Computed values

At the rev-vdW-DF2 level, the band of the O-H stretch of OH bonded to Hf and Si (one mode per cell) at the reacting site after the step O-H* + Hf(OMe)4 → O-Hf(OMe)3* + MeOH on low-cristobalite SiO2(101) (single-silanol coverage: 4.9 nm⁻²) (lateral cell size 1.6 nm²) (remark: the product may have lower forms) shows a mean length of the stretching bonds of 0.980 Å.
According to DFT-PBEsol, the band of the Si-Si stretch of SiH2 bonded to two Si (mixed with the motion of the slab's own bonds; the lower in wavenumber of 2 such; one mode per cell) at the reacting site before the step SiH2* → Si* + H2(g) (bridging the two atoms of one dimer (Si and Si)) on Si(001)-2×1 without spectator adsorbates (lateral cell size 2.4 nm²) has a mean length of the stretching bonds of 2.329 Å.
According to rev-vdW-DF2, the band of the symmetric N-H stretch of NH2 bonded to Hf and Si (one mode per cell) at the reacting site after the step N-H* + Hf(NEtMe)4 → N-Hf(NEtMe)3* + HNEtMe on β-Si3N4(0001) with 6.0 NH2 and 6.0 NH per nm² (1.5 nm² cell) (remark: the product may have lower forms) has a mean length of the stretching bonds of 1.027 Å.
At the r2SCAN+rVV10 level, the band of the antisymmetric N-H stretch of NH2 bonded to Si (2 modes per cell) on amorphous Si2N2O surface terminated with 1.7 NH2, 3.4 OH and 3.4 NH groups per nm² (lateral cell size 1.2 nm²) (remark: one small patch, and a learned potential made the glass) shows a mean length of the stretching bonds of 1.011 Å and a Cartesian force constant between the bond's two atoms (along the bond) of 42.2 eV/Å².
According to rev-vdW-DF2, the band of the Al-O stretch of OH bonded to two Al and Hf (mixed with the skeletal bend at Al bonded to six O; motion of the slab's own bonds; one mode per cell) at the reacting site after the step O-H* + HfI4 → O-HfI3* + HI on hydroxylated alpha-Al2O3 (0001) carrying 15.3 × 10¹⁴ bridging OH/cm² (lateral cell size 1.4 nm²) (remark: the product may have lower forms) has a mean length of the stretching bonds of 1.869 Å.
At the DFT-PBEsol level, the band of the O-H stretch of hydrogen-bonded OH bonded to two Hf (one mode per cell) at the reacting site after the step O-H* + SiMe2(NMe2)2 → O-SiMe2(NMe2)* + HNMe2 on hydroxyl-terminated monoclinic HfO2(-111) with 2.3 terminal and 2.3 bridged OH per nm² (lateral cell size 1.3 nm²) (remark: the product may have lower forms) shows a mean length of the stretching bonds of 0.992 Å.